Within r2SCAN, TaN (#187) (WC-type crystal, [0001] compressive loading, cell otherwise free to relax) (remark: past the first instability in r2SCAN) is found to have an interatomic distance of the most elongated Ta-N neighbor pair at 20% strain in compression of 2.125 Å.